First-principles data

HSE06 hybrid DFT run on GaN, Ga-site Cd (CdGa), charge 0, spin 1/2, about Cs symmetry, nucleus: Ga with 4 N at 1.94 to 1.95 Å, 1.95 Å from the atom with the most spin finished: ⁶⁹Ga quadrupole coupling constant = 13.5 MHz, quadrupole asymmetry parameter = 0.05, atomic spin population (Voronoi partitioning) = -0.005 electrons, net s-electron spin within the atom's projector augmented-wave sphere = -0.005 electrons, atomic p spin population ρp (PAW sphere) = -0.009 electrons, Nd↑ − Nd↓ in the atom's PAW sphere = 0.009 electrons
HSE06 hybrid DFT run on β-Ga2O3 (C2/m), C interstitial (C_i), charge +1, spin 1/2, about C1 symmetry, nucleus: Ga with 6 O at 1.91 to 2.10 Å, 2.76 Å from the atom with the most spin (remark: this charge is never the stable one) finished: ⁶⁹Ga quadrupole coupling constant = 14.7 MHz, quadrupole asymmetry parameter = 0.52, atomic spin population (Voronoi partitioning) = 0.008 electrons, net s-electron spin within the atom's projector augmented-wave sphere = 0.004 electrons, atomic p spin population ρp (PAW sphere) = 0.002 electrons, Nd↑ − Nd↓ in the atom's PAW sphere = 0.001 electrons
r2SCAN on HSE06 geometries run on baddeleyite (ZrO2), Al-Ga pair (AlZr–GaZr), charge -1, spin 1/2, about C1 symmetry, nucleus: Ga with 4 O at 1.91 to 1.93 Å, part of the defect, 2.69 Å from the atom with the most spin (remark: this charge is never the stable one) finished: ⁶⁹Ga quadrupole coupling constant = 33.1 MHz, atomic spin population (Voronoi partitioning) = -0.004 electrons
HSE06 hybrid DFT run on ZnGaInO4 (P2/m), In-site W (WIn), Ga and Zn ordered in rows, charge +1, spin 1, on the In site with 6 O at a mean 2.19 Å, about C2h symmetry, nucleus: Ga with 5 O at 1.86 to 2.16 Å, 3.61 Å from the atom with the most spin, mean of 2 alike (remark: sensitive to the k-mesh) finished: ⁶⁹Ga quadrupole coupling constant = 16.6 MHz, quadrupole asymmetry parameter = 0.05, atomic spin population (Voronoi partitioning) = 0.002 electrons, net s-electron spin within the atom's projector augmented-wave sphere = 0.002 electrons, atomic p spin population ρp (PAW sphere) = 0.001 electrons
r2SCAN on HSE06 geometries run on rutile GeO2 (P42/mnm), Ga on Ge's site next to Si on Ge's site, charge 0, spin 1/2, about Cs symmetry, nucleus: Ga with 6 O at 1.89 to 2.08 Å, part of the defect, 2.08 Å from the atom with the most spin finished: ⁶⁹Ga quadrupole coupling constant = 12.7 MHz, atomic spin population (Voronoi partitioning) = -0.005 electrons